Simulation summary

compound; symmetry; system; functional; r_min(Sc–As), charge state q = 0 [Å]; Sc displacement from the ideal lattice site, charge state 0 [Å]
cubic ordered Ga0.875Al0.125As; F-43m; substitutional Sc impurity at the Al site, ordered phase of the alloy; DD-RSH-CAM; 2.58; 0.07